- AlGaIn2S3Se, 2D sheet: PBEsol+D3 (remark: doubtful: it includes the strain energy of another functional's geometry) enthalpy of mixing from the two-dimensional end members In2Ga2S3Se and In2Al2S3Se of the same structure type 1.193 meV atom⁻¹